Calculated properties

At the PBEsol level, orthorhombic Ti₂SiSn (Pmmm) shows a density of states within about 0.2 eV of the Fermi level of 0.658 states/eV per atom.